{"compound": "libethenite-type Co2PO5H", "method": "r2SCAN+U", "conduction-band effective mass [mₑ]": 24.00}
{"compound": "CaK3HAs2O8", "space_group": "C2/m, no. 12", "method": "r²SCAN", "conduction-band effective mass at 12° from [101] [mₑ]": 0.48, "m_e* perpendicular to that axis [mₑ]": 0.51}
{"compound": "Y2MgTe3", "space_group": "R-3c", "method": "r2SCAN+rVV10", "imaginary part of the interband dielectric function at 3 eV": 4.8, "imaginary part of the interband dielectric function at 5 eV": 9.5}
{"compound": "Mo6CaSe4S4", "space_group": "P1, no. 1", "method": "r²SCAN", "average Bader volume per Ca atom [Å³]": 14.6, "average Bader volume per Mo atom [Å³]": 13.7, "average Bader volume per Se atom [Å³]": 27.0, "average Bader volume per S atom [Å³]": 24.1}